Simulation summary

RhZn₂Al₆ (P6̄2m) | r2SCAN | formation energy -0.25 eV per atom